Compound & Symmetry & Theory & Result \\
\hline
Mg5Rh4Ir & P4/mmm & DFT-r2SCAN & ε_2^inter(3 eV) 8.5; ε_2^inter(5 eV) 5.8 \\
Pd9Sb2Te & P4/mmm & DFT-r2SCAN & ε_2^inter(0.5 eV) 68; ε_2^inter(0.75 eV) 43; ε_2^inter(1 eV) 25; ε_2^inter(1.25 eV) 21; ε_2^inter(1.5 eV) 33; ε_2^inter(2 eV) 29 \\
Ca2 La1 Pd9 & R-3m & DFT-r2SCAN & ε_2^inter(3 eV) 12; ε_2^inter(5 eV) 6.0 \\
Ca3 Ni1 Si3 & C2/m & DFT-r2SCAN & ε_2^inter(3 eV) 11; ε_2^inter(5 eV) 7.0 \\
Al4 Hf1 Ni1 & Cmcm & DFT-r2SCAN & ε_2^inter(3 eV) 19; ε_2^inter(5 eV) 9.8 \\
B2 Ir2 La3 N3 & I4/mmm & DFT-r2SCAN & ε_2^inter(0.5 eV) 4.4; ε_2^inter(0.75 eV) 3.9; ε_2^inter(1 eV) 7.6; ε_2^inter(1.25 eV) 7.3; ε_2^inter(1.5 eV) 6.5; ε_2^inter(2 eV) 9.3 \\
MgFeAs & P4/nmm & DFT-r2SCAN & ε_2^inter(0.5 eV) 9.1; ε_2^inter(0.75 eV) 8.0; ε_2^inter(1 eV) 6.8; ε_2^inter(1.25 eV) 9.2; ε_2^inter(1.5 eV) 9.0; ε_2^inter(2 eV) 16 \\
CaRh2GaGe & P4/nmm & DFT-r2SCAN & ε_2^inter(0.5 eV) 51; ε_2^inter(0.75 eV) 65; ε_2^inter(1 eV) 40; ε_2^inter(1.25 eV) 25; ε_2^inter(1.5 eV) 23; ε_2^inter(2 eV) 16 \\
Cu2TiSn & Pmmn & DFT-r2SCAN & ε_2^inter(3 eV) 13; ε_2^inter(5 eV) 12 \\
CaNiIrP2 & I-4m2 & DFT-r2SCAN & ε_2^inter(0.5 eV) 64; ε_2^inter(0.75 eV) 45; ε_2^inter(1 eV) 27; ε_2^inter(1.25 eV) 16; ε_2^inter(1.5 eV) 17; ε_2^inter(2 eV) 13 \\
Ca2 Cu1 Pd2 & Immm & DFT-r2SCAN & ε_2^inter(0.5 eV) 34; ε_2^inter(0.75 eV) 35; ε_2^inter(1 eV) 23; ε_2^inter(1.25 eV) 13; ε_2^inter(1.5 eV) 12; ε_2^inter(2 eV) 10 \\
Ir1 Rh5 Zr6 & Immm & DFT-r2SCAN & ε_2^inter(0.5 eV) 101; ε_2^inter(0.75 eV) 48; ε_2^inter(1 eV) 28; ε_2^inter(1.25 eV) 21; ε_2^inter(1.5 eV) 15; ε_2^inter(2 eV) 11 \\
Mg3 Pd1 Sn1 & Pmma & DFT-r2SCAN & ε_2^inter(3 eV) 10; ε_2^inter(5 eV) 3.0 \\
Al1 Ba2 Ge2 & Ibam & DFT-r2SCAN & ε_2^inter(0.5 eV) 16; ε_2^inter(0.75 eV) 6.4; ε_2^inter(1 eV) 4.9; ε_2^inter(1.25 eV) 6.2; ε_2^inter(1.5 eV) 6.6; ε_2^inter(2 eV) 12 \\
Ir1 Pd2 Sn3 Y3 & P-62m & DFT-r2SCAN & ε_2^inter(3 eV) 18; ε_2^inter(5 eV) 8.0 \\
Ga3 Pd1 Y3 & C2/m & DFT-r2SCAN & ε_2^inter(0.5 eV) 52; ε_2^inter(0.75 eV) 47; ε_2^inter(1 eV) 38; ε_2^inter(1.25 eV) 27; ε_2^inter(1.5 eV) 20; ε_2^inter(2 eV) 12 \\